compound; symmetry; theory; remark; ΔHf [eV per atom]
B2GaP3; I-4m2, No. 119; DFT (PBE); -; -0.2
tantalum niobium carbide (TaNbC2); R-3m, No. 166; LAK; doubtful: it includes the strain energy of another functional's geometry; -0.6
As2BGa2Sb; I-4m2, No. 119; optB88-vdW; -; 0.0
AsGa4P3; P-4m2, No. 115; DFT (PBEsol); -; -0.4
TiHfCN; P4/mmm; DFT (PBE); -; -1.4
tungsten titanium carbide (WTiC2); Pmm2, No. 25; PET-MAD-S 1.6 (machine-learned potential); -; -0.4
tantalum ruthenium nitride (TaRuN); P4/nmm, No. 129; DFT (PBEsol); -; -0.7
Y2InN3; P-3m1; PET-OMat-S (machine-learned potential); -; -1.1
tantalum vanadium nitride (TaVN); P3m1, No. 156; r2SCAN meta-GGA; -; -0.9
FSbSrZn; P4/nmm, No. 129; DFT-LDA; -; -1.9
ScTi3Ru4 intermetallic; Im-3m, No. 229; DFT (PBEsol); -; -0.7
Pb2SnS3; I4/mmm; DFT-LDA; -; -0.7
AsLa4P3; Pm-3m, No. 221; PET-OMAD-S (machine-learned potential); -; -1.4
LaPd2Ga2; I4/mmm; PET-OMAD-S (machine-learned potential); doubtful: it relaxed to a cell whose proportions differ from the given one's by over 8%; -0.8
ScAlN2; P4/nmm; r2SCAN meta-GGA; -; -1.7
hafnium aluminum niobium nitride (Hf2AlNbN4); I-4m2, No. 119; SevenNet-l3i5 (machine-learned potential); -; -1.3
half-Heusler HfPdSn; -; DFT (PBEsol); -; -0.8
GePt2SiTi2; P-4m2, No. 115; PET-OMAD-S (machine-learned potential); -; -0.9
VMoCSi; P3m1; r2SCAN meta-GGA; -; -0.2
yttrium aluminum nitride (YAlN2); P3m1, No. 156; DFT (PBEsol); -; -1.3
PtNiSi4; R-3m; LAK; doubtful: it includes the strain energy of another functional's geometry; -0.2
AuCuSn2 intermetallic; P-3m1, No. 164; DFT (PBE); -; -0.1
Al3N2P; Cmc21, No. 36; PET-OMat-S (machine-learned potential); -; -1.0
O4SiSn; I41md, No. 109; SCAN; -; -2.3